optB88-vdW gives InAl2Ga3Te3Se3 (Cm) a calculated band gap of 1.07 eV.
v2-sregTM gives a neutral lanthanum vacancy defect (v_La) (next to 5 Al, 4 Au and 2 La) in La3AuAl3 (#12) (supercell size: 42 atoms) a density of states within about 0.4 eV of the Fermi level of 0.697 states/eV per atom.
PET-OMat-S (machine-learned potential) gives Sr2Ca2Si3GeN4 (Pm) an energy of formation of -0.73 eV/atom.
HSE predicts that Cd substituting for In (site 1 of 7) in In7P4As3 (R3m) (1 in 21) (remark: doubtful) has a calculated widest gap near the Fermi level of 0.665 eV.
GGA-PBEsol predicts that the Fe2Al(0001) surface (#164) (7.6 Å thick film) has a mean distance to the nearest neighbour of 2.346 Å, a distance between the film's outermost nuclei of 6.190 Å and a shortest distance between two atoms of 2.248 Å.
GGA-PBEsol gives neutral antisite aluminum on the iridium sublattice (Al_Ir) in LaIr2Al3 (#191) (supercell size: 36 atoms) a density of states within about 0.4 eV of the Fermi level of 0.580 states/eV per atom.
LDA predicts that the Ti3Te4(110) surface (#12) (7.1 Å thick film) has a density of states within about 0.2 eV of the Fermi level of 0.971 states/eV per atom.
HSE gives neutral antisite selenium on the tellurium sublattice (Se_Te) (next to 1 Cd and 3 Hg) in Cd2Hg4Se3Te3 (#8) (supercell size: 36 atoms) a calculated widest gap near the Fermi level of 0.236 eV and a calculated gap between filled and empty levels of 0.236 eV.